monoclinic AuTeI (space group P21/c), -3% (010) biaxial strain by DFT (LDA) => theoretical E_gap 0.49 eV; vs expt.: unstrained AuTeI (P21/c): optical gap = 0.9 eV (approximate value, spectral reflectance)